DFT results

At the r2SCAN on r2SCAN+rVV10 geometries level, one H2 molecule in amorphous sp²-BN (single-cell bottleneck in a ring containing 7 boron and 7 nitrogen atoms, center-to-nearest-atom distance 1.66 Å in the pristine glass, closest approach 1.98 Å between H and N) (remark: not checked against measurements; the glass is a bond-switching model; bonds of the glass change; for the intact gas, which may also react with the glass) shows a barrier to permeation (highest point of the easiest path through the glass, relative to the free gas) of 1.48 eV and a barrier to diffusion (highest point of the easiest path through the glass, relative to the lowest site) of 1.55 eV. According to r2SCAN+rVV10, one CO molecule in a-Si:H with C_H = 10 at.% (simulation cell: H12Si108) (bottleneck site of one cell, centred 1.27 Å from the nearest atom of the original gas-free glass, encircled by 11 Si ring atoms, nearest contact carbon to hydrogen at 2.22 Å) (remark: not checked against measurements; a learned potential made the glass; for the intact gas, which may also react with the glass; the gas is partly an ion, which semilocal DFT favours) has a barrier to permeation (highest point of the easiest path through the glass, relative to the free gas) of 2.20 eV, a barrier to diffusion (highest point of the easiest path through the glass, relative to the lowest site) of 1.98 eV and a zero-point correction to the barrier to permeation of 0.04 eV. At the r2SCAN on r2SCAN+rVV10 geometries level, one H2O molecule in amorphous-phase Si4O5N2 (at the migration bottleneck of one glass model, inside a ring with 6 Si, 1 N and 5 O members, centred 1.91 Å from the nearest atom before gas insertion, tightest contact 1.88 Å from guest H to host O) (remark: not checked against measurements; a learned potential made the glass; for the intact gas, which may also react with the glass) shows a barrier to permeation (highest point of the easiest path through the glass, relative to the free gas) of 0.89 eV and a barrier to diffusion (highest point of the easiest path through the glass, relative to the lowest site) of 1.32 eV. At the PBE0-D3(BJ) on r2SCAN+rVV10 geometries level, one Ar atom in amorphous-phase Nb2O5 (single-cell bottleneck in a ring containing 7 niobium and 7 oxygen atoms, center-to-nearest-atom distance 1.86 Å in the pristine glass, closest approach 2.46 Å between Ar and O) (remark: not checked against measurements; a learned potential made the glass; bonds of the glass change) shows a barrier to permeation (highest point of the easiest path through the glass, relative to the free gas) of 2.45 eV and a barrier to diffusion (highest point of the easiest path through the glass, relative to the lowest site) of 2.56 eV. At the rev-vdW-DF2 on r2SCAN+rVV10 geometries level, one N2 molecule in densified non-crystalline SiO2 (single-cell bottleneck in a ring containing 7 silicon and 7 oxygen atoms, center-to-nearest-atom distance 1.85 Å in the pristine glass, closest approach 2.38 Å between N and O) (remark: not checked against measurements; the glass is a bond-switching model) shows a barrier to permeation (highest point of the easiest path through the glass, relative to the free gas) of 2.55 eV and a barrier to diffusion (highest point of the easiest path through the glass, relative to the lowest site) of 2.16 eV. At the r2SCAN on r2SCAN+rVV10 geometries level, one Xe atom in hydrogenated a-SiCN containing 21 atom % H (Si46N32C26H28 supercell) (at the bottleneck of one simulation cell, centered 2.21 Å from the nearest atom of the unperturbed glass, shortest guest–host contact Xe···H 2.54 Å) (remark: not checked against measurements; the glass is a bond-switching model; bonds of the glass change; the gas only turns or shifts at the saddle) shows a barrier to permeation (highest point of the easiest path through the glass, relative to the free gas) of 4.90 eV. According to rev-vdW-DF2 on r2SCAN+rVV10 geometries, one N2 molecule in hydrogenated amorphous carbon (a-C:H) with 36% H (modelled as C96H54) (at one cell's bottleneck, in a ring of 21 C atoms, centred 1.34 Å from the nearest atom of the undisturbed glass, closest contact N to H 2.03 Å) (remark: not checked against measurements; the glass is a bond-switching model; for the intact gas, which may also react with the glass) has a barrier to permeation (highest point of the easiest path through the glass, relative to the free gas) of 1.45 eV and a barrier to diffusion (highest point of the easiest path through the glass, relative to the lowest site) of 1.80 eV. According to r2SCAN on r2SCAN+rVV10 geometries, one Ne atom in borophosphosilicate glass with three B and two P to 14 Si (modelled as Si28B6P4O75) (at one cell's bottleneck, in a ring of 5 Si, 3 B, 1 P and 9 O atoms, centred 1.92 Å from the nearest atom of the undisturbed glass, closest contact Ne to B 2.30 Å) (remark: not checked against measurements; the glass is a bond-switching model; the top is approximate, as no saddle converged) has a barrier to permeation (highest point of the easiest path through the glass, relative to the free gas) of 0.65 eV and a barrier to diffusion (highest point of the easiest path through the glass, relative to the lowest site) of 0.73 eV. According to r2SCAN+rVV10, one H2O molecule in amorphous Si2N2O (at one cell's bottleneck, in a ring of 7 Si, 5 N and 2 O atoms, centred 1.89 Å from the nearest atom of the undisturbed glass, closest contact H to O 1.29 Å) (remark: not checked against measurements; a learned potential made the glass; for the intact gas, which may also react with the glass) has a barrier to permeation (highest point of the easiest path through the glass, relative to the free gas) of 2.77 eV, a barrier to diffusion (highest point of the easiest path through the glass, relative to the lowest site) of 3.53 eV and a zero-point correction to the barrier to permeation of 0.11 eV. At the r2SCAN+rVV10 level, one H2 molecule in Si44O66 model of amorphous SiOₓ with x = 1.5 (single-cell bottleneck in a ring containing 8 silicon and 7 oxygen atoms, center-to-nearest-atom distance 1.86 Å in the pristine glass, closest approach 2.23 Å between H and O) (remark: not checked against measurements; the glass is a bond-switching model) shows a barrier to permeation (highest point of the easiest path through the glass, relative to the free gas) of 0.66 eV, a barrier to diffusion (highest point of the easiest path through the glass, relative to the lowest site) of 0.81 eV and a zero-point correction to the barrier to permeation of 0.13 eV. At the r2SCAN on r2SCAN+rVV10 geometries level, one H2 molecule in hydrogen-free silicon oxycarbide glass with 9 atomic percent carbon (simulated as Si42C10O64) (single-cell bottleneck in a ring containing 7 silicon and 7 oxygen atoms, center-to-nearest-atom distance 2.3 Å in the pristine glass, closest approach 2.21 Å between H and O) (remark: not checked against measurements; the glass is a bond-switching model) shows a barrier to permeation (highest point of the easiest path through the glass, relative to the free gas) of 0.30 eV and a barrier to diffusion (highest point of the easiest path through the glass, relative to the lowest site) of 0.35 eV. According to r2SCAN on r2SCAN+rVV10 geometries, one Kr atom in SiBCN (amorphous, 8 at% H, model formula Si28B24N54C8H10) (remark: not checked against measurements; the glass is a bond-switching model) has a barrier to permeation (highest point of the easiest path through the glass, relative to the free gas, median over 5 cells) of 2.51 eV. At the r2SCAN on r2SCAN+rVV10 geometries level, one Ar atom in amorphous Ta2O5 (at one cell's bottleneck, in a ring of 5 Ta and 5 O atoms, centred 1.9 Å from the nearest atom of the undisturbed glass, closest contact Ar to O 2.65 Å) (remark: not checked against measurements; a learned potential made the glass) shows a barrier to permeation (highest point of the easiest path through the glass, relative to the free gas) of 1.80 eV and a barrier to diffusion (highest point of the easiest path through the glass, relative to the lowest site) of 1.56 eV. According to r2SCAN+rVV10, one H2 molecule in Si30B8O72 glass (a borosilicate with cation ratio B:Si = 4:15) (single-cell bottleneck in a ring containing 7 silicon and 7 oxygen atoms, center-to-nearest-atom distance 2.06 Å in the pristine glass, closest approach 2.16 Å between H and O) (remark: not checked against measurements; the glass is a bond-switching model) has a barrier to permeation (highest point of the easiest path through the glass, relative to the free gas) of 0.33 eV, a barrier to diffusion (highest point of the easiest path through the glass, relative to the lowest site) of 0.46 eV and a zero-point correction to the barrier to permeation of 0.11 eV. According to rev-vdW-DF2 on r2SCAN+rVV10 geometries, one H2O molecule in porous organosilicate glass (SiCOH) with two methyl groups to three Si (modelled as Si27C18O45H54) (at one cell's bottleneck, centred 1.65 Å from the nearest atom of the undisturbed glass, closest contact H to H 2.36 Å) (remark: the same calculation in r2SCAN+rVV10 missed its lab check on average over such films; the glass is a bond-switching model; a lower path may be missing) has a barrier to permeation (highest point of the easiest path through the glass, relative to the free gas) of -0.19 eV and a barrier to diffusion (highest point of the easiest path through the glass, relative to the lowest site) of 0.20 eV. According to PBE0-D3(BJ) on r2SCAN+rVV10 geometries, one H2 molecule in amorphous Si40C44H60 (SiC:H, [H] = 42 at.%) (remark: not checked against measurements; the glass is a bond-switching model) has a barrier to permeation (highest point of the easiest path through the glass, relative to the free gas, median over 5 cells) of 0.62 eV and a barrier to diffusion (highest point of the easiest path through the glass, relative to the lowest site, median over 5 cells) of 0.76 eV. At the rev-vdW-DF2 on r2SCAN+rVV10 geometries level, one He atom in amorphous-phase ZrO2 (single-cell bottleneck in a ring containing 4 zirconium and 4 oxygen atoms, center-to-nearest-atom distance 1.55 Å in the pristine glass, closest approach 2.03 Å between He and O) (remark: not checked against measurements; a learned potential made the glass; bonds of the glass change) shows a barrier to permeation (highest point of the easiest path through the glass, relative to the free gas) of 1.84 eV and a barrier to diffusion (highest point of the easiest path through the glass, relative to the lowest site) of 1.46 eV. At the PBE0-D3(BJ) on r2SCAN+rVV10 geometries level, one Ne atom in amorphous SiO2 containing one OH for every six silicon atoms (simulated as Si36O75H6) (single-cell bottleneck in a ring containing 12 silicon and 12 oxygen atoms, center-to-nearest-atom distance 2.45 Å in the pristine glass, closest approach 2.58 Å between Ne and O) (remark: not checked against measurements; the glass is a bond-switching model) shows a barrier to permeation (highest point of the easiest path through the glass, relative to the free gas) of 0.13 eV and a barrier to diffusion (highest point of the easiest path through the glass, relative to the lowest site) of 0.24 eV. According to r2SCAN on r2SCAN+rVV10 geometries, one CH4 molecule in amorphous hydrogenated silicon nitride (SiN:H) with 20 atomic percent hydrogen (simulation cell Si44N62H26) (remark: not checked against measurements; the glass is a bond-switching model) has a barrier to permeation (highest point of the easiest path through the glass, relative to the free gas, median over 5 cells) of 4.12 eV and a barrier to diffusion (highest point of the easiest path through the glass, relative to the lowest site, median over 5 cells) of 3.40 eV. According to rev-vdW-DF2 on r2SCAN+rVV10 geometries, one Kr atom in amorphous Al2O3 (remark: not checked against measurements; a learned potential made the glass; in some cells the gas only turns or shifts at the saddle, or one of the path's saddles is unconfirmed, so the barrier may be too low, or a lower path may be missing, or the top is approximate, as no saddle converged) has a barrier to permeation (highest point of the easiest path through the glass, relative to the free gas, median over 5 cells) of 6.29 eV and a barrier to diffusion (highest point of the easiest path through the glass, relative to the lowest site, median over 5 cells) of 4.55 eV. According to r2SCAN on r2SCAN+rVV10 geometries, one Ar atom in phosphosilicate glass (PSG) with P:Si = 1:8 (Si32P4O74 model) (single-cell bottleneck in a ring containing 9 silicon and 9 oxygen atoms, center-to-nearest-atom distance 1.56 Å in the pristine glass, closest approach 2.63 Å between Ar and O) (remark: not checked against measurements; the glass is a bond-switching model) has a barrier to permeation (highest point of the easiest path through the glass, relative to the free gas) of 1.72 eV and a barrier to diffusion (highest point of the easiest path through the glass, relative to the lowest site) of 1.80 eV. At the PBE0-D3(BJ) on r2SCAN+rVV10 geometries level, one NH3 molecule in organosilicate glass (SiCOH) with one methyl group to each Si (modelled as Si22C22O33H66) (at one cell's bottleneck, centred 2.1 Å from the nearest atom of the undisturbed glass, closest contact H to H 2.14 Å) (remark: not checked against measurements; the glass is a bond-switching model; the gas only turns or shifts at the saddle; one of the path's saddles is unconfirmed, so the barrier may be too low; a lower path may be missing) shows a barrier to permeation (highest point of the easiest path through the glass, relative to the free gas) of -0.02 eV and a barrier to diffusion (highest point of the easiest path through the glass, relative to the lowest site) of 0.37 eV. At the r2SCAN+rVV10 level, one He atom in amorphous-phase Ga2O3 (single-cell bottleneck in a ring containing 5 gallium and 5 oxygen atoms, center-to-nearest-atom distance 1.7 Å in the pristine glass, closest approach 1.98 Å between He and O) (remark: not checked against measurements; a learned potential made the glass) shows a barrier to permeation (highest point of the easiest path through the glass, relative to the free gas) of 1.19 eV, a barrier to diffusion (highest point of the easiest path through the glass, relative to the lowest site) of 1.00 eV and a zero-point correction to the barrier to permeation of 0.08 eV. According to PBE0-D3(BJ) on r2SCAN+rVV10 geometries, one H2 molecule in hybrid organosilica glass (SiCOH) with CH2 substituted for one in four bridging oxygens (simulation cell Si32C16O48H32) (site: one cell's bottleneck, ring: 9 Si, 3 C, 6 O, center to nearest atom of undisturbed glass: 1.06 Å, shortest contact: H–H 1.94 Å) (remark: not checked against measurements; the glass is a bond-switching model) has a barrier to permeation (highest point of the easiest path through the glass, relative to the free gas) of 0.42 eV and a barrier to diffusion (highest point of the easiest path through the glass, relative to the lowest site) of 0.56 eV. According to r2SCAN+rVV10, one Ne atom in amorphous-phase TiO2 (remark: not checked against measurements; a learned potential made the glass; in some cells the barrier is only a lower bound for its path, or the top is approximate, as no saddle converged) has a barrier to permeation (highest point of the easiest path through the glass, relative to the free gas, median over 5 cells) of 1.94 eV, a barrier to permeation with zero-point energy (highest point of the easiest path through the glass, relative to the free gas, median over 5 cells) of 1.97 eV, a barrier to diffusion (highest point of the easiest path through the glass, relative to the lowest site, median over 5 cells) of 1.78 eV and a barrier to diffusion with zero-point energy (highest point of the easiest path through the glass, relative to the lowest site, median over 5 cells) of 1.78 eV. According to rev-vdW-DF2 on r2SCAN+rVV10 geometries, one He atom in amorphous Si3N4 (at one cell's bottleneck, in a ring of 4 Si and 4 N atoms, centred 1.85 Å from the nearest atom of the undisturbed glass, closest contact He to N 2.02 Å) (remark: not checked against measurements; a learned potential made the glass) has a barrier to permeation (highest point of the easiest path through the glass, relative to the free gas) of 2.45 eV and a barrier to diffusion (highest point of the easiest path through the glass, relative to the lowest site) of 2.24 eV. At the PBE0-D3(BJ) on r2SCAN+rVV10 geometries level, one HF molecule in amorphous SiOCN with 11% H (modelled as Si40O40N18C10H14) (at one cell's bottleneck, centred 2.16 Å from the nearest atom of the undisturbed glass, closest contact H to N 2.16 Å) (remark: not checked against measurements; the glass is a bond-switching model; for the intact gas, which may also react with the glass; the gas only turns or shifts at the saddle) shows a barrier to permeation (highest point of the easiest path through the glass, relative to the free gas) of 0.07 eV and a barrier to diffusion (highest point of the easiest path through the glass, relative to the lowest site) of 0.77 eV. According to rev-vdW-DF2 on r2SCAN+rVV10 geometries, one Ar atom in hydrogenated amorphous silicon carbonitride (SiCN:H) with 39% H (modelled as Si36N22C28H54) (at one cell's bottleneck, centred 2.02 Å from the nearest atom of the undisturbed glass, closest contact Ar to H 2.22 Å) (remark: not checked against measurements; the glass is a bond-switching model) has a barrier to permeation (highest point of the easiest path through the glass, relative to the free gas) of 0.69 eV and a barrier to diffusion (highest point of the easiest path through the glass, relative to the lowest site) of 0.74 eV. At the rev-vdW-DF2 on r2SCAN+rVV10 geometries level, one Xe atom in amorphous carbon-doped silicon oxide (SiCOH) with a methyl/Si molar ratio of one third (represented by Si30C10O55H30) (at the bottleneck of one simulation cell, centered 0.87 Å from the nearest atom of the unperturbed glass, shortest guest–host contact Xe···H 2.77 Å) (remark: not checked against measurements; the glass is a bond-switching model) shows a barrier to permeation (highest point of the easiest path through the glass, relative to the free gas) of 0.89 eV and a barrier to diffusion (highest point of the easiest path through the glass, relative to the lowest site) of 1.30 eV. At the r2SCAN on r2SCAN+rVV10 geometries level, one H2O molecule in amorphous-phase HfAl2O5 (remark: not checked against measurements; a learned potential made the glass; for the intact gas, which may also react with the glass; may be too low, as a cell with no path isn't counted; in some cells the gas reacts beyond the saddle) shows a barrier to permeation (highest point of the easiest path through the glass, relative to the free gas, median over 2 cells) of 1.89 eV. At the r2SCAN+rVV10 level, one H2 molecule in amorphous-phase MgSiO3 (at the migration bottleneck of one glass model, inside a ring with 3 Mg, 3 Si and 6 O members, centred 1.1 Å from the nearest atom before gas insertion, tightest contact 1.69 Å from guest H to host O) (remark: not checked against measurements; a learned potential made the glass; bonds of the glass change) shows a barrier to permeation (highest point of the easiest path through the glass, relative to the free gas) of 1.32 eV, a barrier to diffusion (highest point of the easiest path through the glass, relative to the lowest site) of 1.29 eV and a zero-point correction to the barrier to permeation of 0.18 eV. According to PBE0-D3(BJ) on r2SCAN+rVV10 geometries, one NO molecule in FSG dielectric (SiOF) with [F] = 7 at.% (Si36F8O68) (single-cell bottleneck in a ring containing 8 silicon and 8 oxygen atoms, center-to-nearest-atom distance 2.41 Å in the pristine glass, closest approach 2.66 Å between N and O) (remark: not checked against measurements; the glass is a bond-switching model; the search can miss sites where the gas takes an electron or reacts) has a barrier to permeation (highest point of the easiest path through the glass, relative to the free gas) of 0.27 eV and a barrier to diffusion (highest point of the easiest path through the glass, relative to the lowest site) of 0.53 eV.